Cu2HgSiS4 in Pmn21, Mo substituting for Si, 1 in 4 by HSE06 hybrid DFT (remark: doubtful: it includes the strain energy of another functional's geometry) -> ΔE_sub 1.49 eV
Ba2NiSi3 in #189, Ga_{Si} (site 1 of 2), 1 in 18 by PET-MAD-S 1.6 (machine-learned potential) -> ΔE_sub 0.16 eV
Zr5CuSb3 in #193, Li_{Cu}, 1 in 4 by r2SCAN meta-GGA -> ΔE_sub 0.94 eV
HfCrN in #129, Fe_{Cr}, 1 in 8 by r2SCAN meta-GGA (remark: doubtful: the cells may be in different spin or electronic states, so their differences needn't come from the stated change) -> ΔE_sub -1.23 eV
ZnSnPSb in #24, Se_{P}, 1 in 8 by HSE06 hybrid DFT -> ΔE_sub 0.11 eV
tetradymite-type Sb2SeTe2 in R-3m, Bi substituting for Sb, 1 in 14 by DFT-LDA (remark: doubtful: it includes the strain energy of another functional's geometry) -> ΔE_sub -0.27 eV
BaRh2In9 in #191, Pd_{Rh}, 1 in 4 by MACE-MPA-0 (machine-learned potential) -> ΔE_sub 0.04 eV
MgLa2CoC in #123, P_{C}, 1 in 6 by DFT (PBEsol) -> ΔE_sub -1.61 eV
Cd6SeTe5 in P1, I substituting for Se, 1 in 4 by vdW-DF2 (remark: doubtful: it includes the strain energy of another functional's geometry) -> ΔE_sub 0.11 eV
Mg2CrCo3S8 in R-3m, Sn substituting for Co, 1 in 6 by HSE06 hybrid DFT (remark: not the ground state; doubtful: it includes the strain energy of another functional's geometry) -> ΔE_sub 0.71 eV
ordered HfSe1.5Te0.5 in #6, Bi_{Se} (site 2 of 3), 1 in 12 by r2SCAN+D3(BJ) -> ΔE_sub 2.93 eV
PdCu2In in P4/mmm, Pt substituting for Cu, 1 in 16 by GAM -> ΔE_sub -0.67 eV
Hf4C3O in Cmmm, B substituting for C (site 1 of 2), 1 in 12 by PET-OMat-S (machine-learned potential) -> ΔE_sub 1.03 eV
Hf2FeSi2 in #12, As_{Si} (next to 1 Fe, 7 Hf and 1 Si), 1 in 12 by DFT-LDA (remark: doubtful: it includes the strain energy of another functional's geometry) -> ΔE_sub 0.06 eV
CaMgScIn in #216, Ag_{Mg}, 1 in 8 by DFT (PBEsol) -> ΔE_sub -0.50 eV
B2 nickel monoaluminide, Ag_{Al}, 1 in 16 by HSE06 hybrid DFT -> ΔE_sub 1.94 eV